Simulation summary

With RPBE on r2SCAN geometries, we obtain for interstitial Ge in Ti2AlN (P63/mmc) (remark: not checked against measurements) a solution energy of Ge relative to bulk Ge of 1.86 eV.
Calculations on the Li_W defect in W2C (P-31m, no. 162) with RPBE on r2SCAN geometries (remark: not checked against measurements) yield a Li impurity formation energy, referenced to bulk Li and bulk W of -0.13 eV.
Calculations on amorphous Mo2C with one added Zn atom (inserted into the largest voids, then relaxed, average over sites) with r2SCAN (remark: not checked against measurements; a learned potential made the glass) yield a solution energy referenced to bulk Zn of 1.57 eV.
With RPBE on r2SCAN geometries, we obtain for the Ir_C defect in Ta2C (P-3m1, no. 164) (remark: not checked against measurements) an Ir impurity formation energy, referenced to bulk Ir and diamond of 6.25 eV.
Calculations on the Ge_N defect in Ta5N6 (P6_3/mcm, no. 193) with PBEsol on r2SCAN geometries (remark: not checked against measurements) yield a dissolution energy of Ge with bulk Ge and N2 as reference states of 5.08 eV.
With optB86b-vdW on r2SCAN geometries, we obtain for Zn on Si's site in TiSi (Pnma) (remark: not checked against measurements) a Zn impurity formation energy, referenced to bulk Zn and bulk Si of 1.13 eV.
Calculations on interstitial V in Ta4N3 (I4/mmm) (vacancy-ordered rock-salt structure) with PBEsol on r2SCAN geometries (remark: not checked against measurements) yield a solution energy of V relative to bulk V of 6.04 eV.
Calculations on the Pt_i defect in Ti3SiC2 (P6_3/mmc, no. 194) with r2SCAN (remark: not checked against measurements) yield a solution energy of Pt relative to bulk Pt of -0.16 eV.
With PBEsol on r2SCAN geometries, we obtain for amorphous Ga2O3 with one added Rh atom (q = +3, EF = Eg/2 above the VBM, average of the lowest-energy sites of all cells) (remark: not checked against measurements; a learned potential made the glass) a solution energy referenced to bulk Rh of 0.85 eV and a formation energy with μ_Rh set to the energy of an isolated Rh atom of -5.83 eV.
With optB86b-vdW on r2SCAN geometries, we obtain for the K_Rh defect in RhAl (Pm-3m, no. 221) (Δμi ≤ 0 and vacancy E_f ≥ 0 as the only bounds on the rich limits, no limits from other compounds) (remark: not checked against measurements; may not be converged with the cell's size) a K impurity formation energy in the Rh-rich limit, referenced to bulk K of 6.50 eV and a K impurity formation energy in the Al-rich limit, referenced to bulk K of 4.77 eV.
Calculations on Fe on N's site in Ta2N (P-31m) (the lowest of the inequivalent sites, rich limits set by the pure elements or spontaneous vacancies, ignoring other compounds) with RPBE on r2SCAN geometries (remark: not checked against measurements) yield a Fe impurity formation energy in the Ta-rich limit, referenced to bulk Fe of 3.09 eV and a Fe impurity formation energy in the N-rich limit, referenced to bulk Fe of 5.45 eV.
Calculations on the Ti_Ni defect in Ni2Al3 (P-3m1, no. 164) (Δμi ≤ 0 and vacancy E_f ≥ 0 as the only bounds on the rich limits, no limits from other compounds) with PBEsol on r2SCAN geometries (remark: not checked against measurements) yield a Ti impurity formation energy in the Ni-rich limit, referenced to bulk Ti of 2.97 eV and a Ti impurity formation energy in the Al-rich limit, referenced to bulk Ti of 1.42 eV.
Calculations on the Pd_Mo defect in Mo3Si (Pm-3n, no. 223) (Δμi ≤ 0 and vacancy E_f ≥ 0 as the only bounds on the rich limits, no limits from other compounds) with optB86b-vdW on r2SCAN geometries (remark: not checked against measurements) yield a Pd impurity formation energy in the Mo-rich limit, referenced to bulk Pd of 1.39 eV and a Pd impurity formation energy in the Si-rich limit, referenced to bulk Pd of 0.98 eV.
Calculations on the W_i defect in NbB2 (P6/mmm, no. 191) with RPBE on r2SCAN geometries (remark: not checked against measurements; it pushes an atom of B off its site) yield a solution energy of W relative to bulk W of 10.07 eV.
Calculations on interstitial Ga in TaC (Fm-3m) with r2SCAN (remark: not checked against measurements; it pushes an atom of C off its site) yield a solution energy of Ga relative to bulk Ga of 9.00 eV.
With optB86b-vdW on r2SCAN geometries, we obtain for Sn on C's site in Mo2C (Pbcn) (remark: not checked against measurements) a Sn impurity formation energy, referenced to bulk Sn and diamond of 7.33 eV.
With optB86b-vdW on r2SCAN geometries, we obtain for Na on Mo's site in MoP (P-6m2) (remark: not checked against measurements) a Na impurity formation energy, referenced to bulk Na and bulk Mo of 2.51 eV.
With r2SCAN, we obtain for an interstitial W solute atom in hydrogenated amorphous silicon carbonitride SiCN:H (21% H) (q = +1, EF = Eg/2 above the VBM, average of the lowest-energy sites of all cells) (remark: not checked against measurements; the glass is a bond-switching model; the guest binds to a flaw of the glass in some cells; the glass settled further in some cells) a solution energy referenced to bulk W of 1.86 eV and a formation energy with μ_W set to the energy of an isolated W atom of -6.06 eV.
Calculations on the I_i defect in IrSi (Pnma, no. 62) (lowest-energy site, I referenced to HI with H2 as by-product) with PBEsol on rescaled r2SCAN geometries (remark: not checked against measurements; the lowest interstitial has a host atom off its site, which may take a high barrier to reach; the small cell strains the interstitial, raising its energy) yield a solution energy without ZPE correction of 5.76 eV and a solution energy with zero-point vibrational energy (ZPVE) evaluated at the r2SCAN level of 5.79 eV.
Calculations on one I atom captured by the Al monovacancy in NiAl (Pm-3m, no. 221) (I coordination: 8 Ni + 6 Al, vacancy E_f included, I ref.: HI with H2 evolved, Al ref.: pure element) with r2SCAN (remark: not checked against measurements) yield a solution energy without ZPE correction of 5.37 eV and a heat of solution with zero-point correction of 5.39 eV.
With optB86b-vdW on r2SCAN geometries, we obtain for the Sc_Co defect in CoSi2 (Fm-3m, no. 225) (Δμi ≤ 0 and vacancy E_f ≥ 0 as the only bounds on the rich limits, no limits from other compounds) (remark: not checked against measurements) a Sc impurity formation energy in the Co-rich limit, referenced to bulk Sc of 2.97 eV and a Sc impurity formation energy in the Si-rich limit, referenced to bulk Sc of 1.62 eV.
Calculations on the Sc_Hf defect in HfB2 (P6/mmm, no. 191) with PBEsol on r2SCAN geometries (remark: not checked against measurements; may not be converged with the cell's size) yield a Sc impurity formation energy, referenced to bulk Sc and bulk Hf of -0.01 eV.
With r2SCAN+rVV10, we obtain for one Kr atom in amorphous Al3O3N (at one cell's lowest site, centred 2.1 Å from the nearest atom of the undisturbed glass, closest contact Kr to Al 2.51 Å) (remark: not checked against measurements; a learned potential made the glass; bonds of the glass change) an E_sol (vs. free gas, < 0 if bound) of 3.29 eV and a zero-point correction to the dissolution energy of 0.03 eV.
With r2SCAN, we obtain for amorphous La2O3 with one added Ir atom (q = +1, EF = Eg/2 above the VBM, average of the lowest-energy sites of all cells) (remark: not checked against measurements; a learned potential made the glass; the glass settled further in some cells) a solution energy referenced to bulk Ir of 1.48 eV and a formation energy with μ_Ir set to the energy of an isolated Ir atom of -5.62 eV.